First-principles data

DFT (r2SCAN) run on NaCaSb [Pnma] finished: relative energy of the ZrBeSi-type structure = 17 meV/atom
DFT (r2SCAN) run on CoAlB3O7(OH) [No. 64] finished: bulk modulus K = 257 GPa
r2SCAN+rVV10 run on CoSiTe4 [No. 4] finished: formation energy = -0.09 eV per atom
DFT (r2SCAN) run on Ca3Zn3Sc2S9 [No. 15] finished: net magnetic moment μ = 0.00 μB/atom
DFT (r2SCAN) run on PdGa2O5 [No. 12] finished: net magnetic moment μ = 0.00 μB/atom
r2SCAN+rVV10 run on Ti4Te5 [C2/c] finished: mean atomic volume = 24.7 A^3/atom
G0W0@HSE06 with spin-orbit coupling run on ZnSnSb2 [I-42d], start: HSE06 finished: G0W0 class margin = 0.36 eV, signed inversion gap at the G0W0 level (negative when bands are inverted) = 0.36 eV
DFT (r2SCAN) run on Ca2MoO5 [No. 14], no spin finished: density = 4.18 g/cc, E_coh per atom = 5.81 eV per atom
DFT (r2SCAN) run on MnNiAs [No. 189] finished: formation energy = -0.40 eV per atom
r2SCAN+rVV10 run on Zn3HfS5 [No. 156] finished: density = 4.80 g/cc, decomposition energy ΔE_d (compound minus competing phases) = 161 meV/atom, E_coh per atom = 4.10 eV per atom, N(E_F) = 0.26 per eV per atom
DFT (r2SCAN) run on Zr2VAl3 [No. 166] finished: bulk modulus K = 119 GPa
r2SCAN+rVV10 run on SiP2N4S [No. 4] finished: formation energy = -0.63 eV per atom
r2SCAN+U run on Ni2OsO4 [No. 141] finished: calculated E_g^dir = 1.49 eV
DFT (r2SCAN) run on MnCo2B2 [No. 65] finished: bulk modulus K = 194 GPa
DFT (r2SCAN) run on ZnGaPS [No. 160] finished: shear modulus of elasticity = 47 GPa, tensile modulus = 118 GPa
r2SCAN+rVV10 run on BaC2 [P42/mnm] finished: mean atomic volume = 24.4 A^3/atom
r2SCAN+rVV10 run on TiRu2P3 [Pmn21] finished: mean atomic volume = 14.3 A^3/atom
PET-OMat, harmonic, on a structure that the potential relaxed and DFT didn't run on Bi2MnHfS6 [No. 12] finished: lowest Γ-point optical phonon frequency from a machine-learned potential (negative if imaginary) = 34 cm⁻¹, highest zone-centre mode wavenumber from an ML force field neglecting LO/TO splitting = 330 cm⁻¹, phonon ω_min over cell-doubling q (ML potential, < 0 if imaginary) = 24 cm⁻¹, frequency of the most unstable phonon mode with a machine-learned interatomic potential (negative, or 0 if all modes are stable) = 0 cm⁻¹, phonon ω_max (MLIP) = 340 cm⁻¹, ⟨ω_ph⟩ (ML potential) = 164 cm⁻¹
DFT (r2SCAN) run on CaY2HfSe6 [R-3m] finished: formation energy = -1.93 eV per atom
DFT (r2SCAN) run on YCoSi [No. 194] finished: mean atomic volume = 17.9 A^3/atom
DFT (r2SCAN) run on ZrIrB2 [No. 62] finished: mean atomic volume = 11.7 A^3/atom
DFT (r2SCAN) run on Li2Y2FeS5 [P21/m] finished: mean atomic volume = 20.3 A^3/atom
DFT (r2SCAN) run on BaMgSn2Se6 [No. 14] finished: mean atomic volume = 27.4 A^3/atom
r2SCAN+rVV10 run on BiSnF5 [No. 61] finished: density = 6.61 g/cc, decomposition energy ΔE_d (compound minus competing phases) = 21 meV/atom, E_coh per atom = 4.05 eV per atom
r2SCAN+U+rVV10 run on YNiO(PO4) [P-1] finished: mean atomic volume = 11.8 A^3/atom
DFT (r2SCAN) run on Ca5LaCo6N6 [C222], (130) surface finished: surface energy γ = 1.52 J m⁻²
r2SCAN+rVV10 run on RuWO6 [No. 14] finished: mean atomic volume = 11.9 A^3/atom
DFT (r2SCAN) run on Fe4Ga2O9 [P-3c1] finished: mean atomic volume = 9.9 A^3/atom
DFT (r2SCAN) run on W3Te(0 0 1) [No. 129] finished: electron work function = 3.96 eV
r2SCAN+rVV10 run on CrMoO5 [P-1] finished: density = 4.09 g/cc, E_coh per atom = 5.49 eV per atom
r2SCAN+U+rVV10 run on Bi2NiO5 [I4/mmm] finished: net magnetic moment μ = 0.00 μB/atom
r2SCAN with independent particles and HSE06's gap, at 480 nm run on ZnHfWO6 [No. 60], gap: HSE06, wavelength: 480, thickness: 500 finished: n at 480 nm (for ħω < direct E_g) = 2.22, birefringence Δn at 480 nm for a photon energy below the direct gap = 0.118